r2SCAN gives an O atom (of a hydroxyl; neighbours Zn at 2.08 Å (which has 4 O), In at 2.17 Å (6 O), Zn at 2.21 Å (6 O); H at 0.972 Å; 0.97 Å from the defect) at interstitial H (charge +1; as a hydroxyl; nearest metals Zn at 2.5 Å, In at 2.6 Å, Zn at 2.7 Å, Ga at 2.9 Å and Zn at 2.9 Å) in amorphous In-Ga-Zn-O (In:Ga:Zn = 2:1:1) (remark: such values missed their lab check; a learned potential made the glass; includes a lasting rearrangement of the glass) a ¹⁷O quadrupolar coupling constant C_Q of -6.07 MHz and an electric field gradient asymmetry parameter of 0.71. HSE06 on r2SCAN geometries gives an O atom (bonded to 1 In and 2 Ga; 3.87 Å from the defect) at interstitial H (charge -1; as H on metal; nearest metals Ga at 1.5 Å, Ga at 2.7 Å, Ga at 2.9 Å, In at 3.2 Å and Ga at 3.3 Å) in amorphous In-Ga-O with In:Ga = 1:5 (remark: such values missed their lab check; a learned potential made the glass; usually not the lowest form at this charge; includes a lasting rearrangement of the glass) a ¹⁷O quadrupolar coupling constant C_Q of 5.21 MHz. r2SCAN gives an O atom (bonded to 1 In, 1 Ga and 2 Zn at 1.82 to 2.26 Å) in amorphous In-Ga-Zn-O (In:Ga:Zn = 1:1:2) (defect-free, melt-quenched sample 8) (remark: such values missed their lab check; a learned potential made the glass) a ¹⁷O quadrupolar coupling constant C_Q of 4.64 MHz and an electric field gradient asymmetry parameter of 0.38. r2SCAN gives an O atom (bonded to 2 Ga and 1 Zn; 3.96 Å from the defect) at interstitial H (charge -1; as H on metal; nearest metals Zn at 1.7 Å, Zn at 1.7 Å, Ga at 3.1 Å, Ga at 3.2 Å and Ga at 3.4 Å) in amorphous Ga-Zn-O with Ga:Zn = 1:1 (remark: such values missed their lab check; a learned potential made the glass; usually not the lowest form at this charge; the sign means little, as η is near 1) a ¹⁷O quadrupolar coupling constant C_Q of -4.25 MHz and an electric field gradient asymmetry parameter of 0.96. r2SCAN predicts that an O atom (bonded to 1 In and 2 Ga; 3.74 Å from the defect) at an O vacancy (charge 0; the missing O was bonded to 1 In and 2 Ga; nearest metals Ga at 1.4 Å, In at 1.9 Å, Ga at 2.2 Å, In at 3.6 Å and Ga at 3.7 Å) in amorphous In-Ga-O with In:Ga = 1:1 (remark: such values missed their lab check; a learned potential made the glass) has a ¹⁷O quadrupolar coupling constant C_Q of 5.29 MHz and an electric field gradient asymmetry parameter of 0.07. HSE06 on r2SCAN geometries gives an O atom (bonded to 1 In and 3 Zn at 1.94 to 2.27 Å) in amorphous In-Ga-Zn-O (In:Ga:Zn = 2:1:3) (defect-free, melt-quenched sample 3) (remark: such values missed their lab check; a learned potential made the glass) a ¹⁷O quadrupolar coupling constant C_Q of 1.12 MHz. HSE06 on r2SCAN geometries predicts that an O atom (bonded to 2 In, 1 Ga and 1 Zn at 1.88 to 2.31 Å) in amorphous In-Ga-Zn-O (In:Ga:Zn = 2:3:1) (defect-free, melt-quenched sample 8) (remark: such values missed their lab check; a learned potential made the glass) has a ¹⁷O quadrupolar coupling constant C_Q of 5.73 MHz. LAK on r2SCAN geometries predicts that an O atom (neighbours Zn at 1.88 Å (which has 4 O), Zn at 2.00 Å (4 O), In at 2.03 Å (5 O); 2.5 Å from the defect) at interstitial H (charge -1; as H on metal; nearest metals Zn at 1.7 Å, Zn at 1.7 Å, Zn at 2.1 Å, Zn at 2.6 Å and In at 3.1 Å) in amorphous In-Zn-O with In:Zn = 1:5 (remark: such values missed their lab check; a learned potential made the glass; usually not the lowest form at this charge) has a ¹⁷O quadrupolar coupling constant C_Q of 4.12 MHz and an electric field gradient asymmetry parameter of 0.81. LAK on r2SCAN geometries gives an O atom (bonded to 3 In; 2.74 Å from the defect) at interstitial H (charge -1; as H on metal; nearest metals Zn at 1.6 Å, Zn at 1.8 Å, Zn at 2.9 Å, In at 2.9 Å and In at 3.1 Å) in amorphous In-Zn-O with In:Zn = 2:1 (remark: such values missed their lab check; a learned potential made the glass; usually not the lowest form at this charge) a ¹⁷O quadrupolar coupling constant C_Q of -2.59 MHz. r2SCAN gives an O atom (bonded to 1 Ga and 2 Zn; 3.37 Å from the defect) at an O vacancy holding one H (charge +1; as H on metal; the missing O was bonded to 1 Ga and 3 Zn; nearest metals Ga at 1.9 Å, Zn at 2.0 Å, Zn at 2.5 Å, Zn at 2.6 Å and Zn at 3.5 Å) in amorphous Ga-Zn-O with Ga:Zn = 1:2 (remark: such values missed their lab check; a learned potential made the glass) a ¹⁷O quadrupolar coupling constant C_Q of 5.69 MHz and an electric field gradient asymmetry parameter of 0.30. r2SCAN predicts that an O atom (bonded to 4 In; 3.49 Å from the defect) at an O vacancy (charge 0; the missing O was bonded to 3 In; nearest metals In at 2.3 Å, In at 2.3 Å, In at 2.4 Å, In at 2.8 Å and In at 3.2 Å) in amorphous In-Zn-O with In:Zn = 5:1 (remark: such values missed their lab check; a learned potential made the glass) has a ¹⁷O quadrupolar coupling constant C_Q of 1.72 MHz and an electric field gradient asymmetry parameter of 0.80. LAK on r2SCAN geometries gives an O atom (bonded to 3 In; 2.65 Å from the defect) at an O vacancy holding two H (charge 0; as two H on metals; the missing O was bonded to 3 In and 1 Ga; nearest metals In at 2.1 Å, Ga at 2.2 Å, In at 2.3 Å, In at 2.4 Å and In at 3.3 Å) in amorphous In-Ga-O with In:Ga = 3:1 (remark: such values missed their lab check; a learned potential made the glass) a ¹⁷O quadrupolar coupling constant C_Q of 4.37 MHz.